[hybrid DFT (HSE06)] Mg2CdTe3 (Cc): calculated band gap Eg = 2.65 eV